Calculations on ordered RbBeBr0.5Cl2.5 (Cm, no. 8) with r2SCAN yield a total (electronic + ionic) dielectric constant of 5.3. Calculations on ilmenite-type ZnSnO3 (biaxial ε_∥ = -1.5%, (0001) plane) with r2SCAN yield a total (electronic + ionic) dielectric constant of 12.9. Calculations on MgLu2GeO6 (R3, no. 146) (biaxial ε_∥ = -1.2%, (0001) plane) with PBEsol yield a total (electronic + ionic) dielectric constant of 13.3. With r2SCAN, we obtain for NaP3 (I4/mcm, no. 140) (remark: doubtful) a total (electronic + ionic) dielectric constant of 18.9. With PBEsol, we obtain for Rb2SeCl4Br2 (I4/mmm) a total (electronic + ionic) dielectric constant of 9.0. With PBEsol, we obtain for SrHOI (P63mc) (at 1.5 GPa) a total (electronic + ionic) dielectric constant of 7.2. With PBEsol, we obtain for NaAuBaTeSe (P2) (-2.4% uniaxial strain along [010]) a total (electronic + ionic) dielectric constant of 12.3. Calculations on Cs4BeP2 (R-3m, no. 166) with r2SCAN+D3(BJ)-ATM yield a total (electronic + ionic) dielectric constant of 8.8. With r2SCAN, we obtain for B2PAs (P-4m2, no. 115) (under 12 GPa pressure) a total (electronic + ionic) dielectric constant of 9.2. Calculations on RbBaF3 (R3c, no. 161) with PBEsol yield a total (electronic + ionic) dielectric constant of 7.0. With PBEsol, we obtain for BaSrMgAs2 (Cm, no. 8) (remark: doubtful) a total (electronic + ionic) dielectric constant of 16.7. With PBEsol, we obtain for ordered In0.6Al0.4P (I-4m2, no. 119) (remark: doubtful) a total (electronic + ionic) dielectric constant of 12.4. With r2SCAN, we obtain for Na2PbGeTe3Se (Cm, no. 8) (remark: doubtful) a total (electronic + ionic) dielectric constant of 24.3. Calculations on Na2AgBr3 (I4/mmm, no. 139) with PBEsol yield a total (electronic + ionic) dielectric constant of 10.3. Calculations on ordered CuAlSe1.5S0.5 (C2, no. 5) with PBEsol (remark: doubtful) yield a total (electronic + ionic) dielectric constant of 9.9. With PBEsol, we obtain for HfSi2C3 (P3m1, no. 156) (remark: doubtful) a total (electronic + ionic) dielectric constant of 15.9. Calculations on ordered Mg0.4Cd0.6S (R3m, no. 160) (under 0.5 GPa pressure) with PBEsol yield a total (electronic + ionic) dielectric constant of 8.2. Calculations on SrIn2Se4 (I422, no. 97) with PBEsol yield a total (electronic + ionic) dielectric constant of 13.8. With PBEsol, we obtain for ordered CsK0.5Rb0.5AuP (Pm, no. 6) (remark: doubtful) a total (electronic + ionic) dielectric constant of 14.9. With PBEsol, we obtain for K3CdH5 (I4/mcm, no. 140) a total (electronic + ionic) dielectric constant of 9.1. With r2SCAN, we obtain for Mg2TeS (Cm) a total (electronic + ionic) dielectric constant of 7.1. Calculations on CsCdTlCl6 (P312, no. 149) (biaxial ε_∥ = -0.75%, (0001) plane) with r2SCAN yield a total (electronic + ionic) dielectric constant of 6.8. Calculations on LiBiTe2 (R-3m, no. 166) with PBEsol (remark: doubtful) yield a total (electronic + ionic) dielectric constant of 70.1. With r2SCAN, we obtain for CsNaOsO4 (I-4, no. 82) (biaxial ε_∥ = -0.5%, (100) plane) a total (electronic + ionic) dielectric constant of 4.4.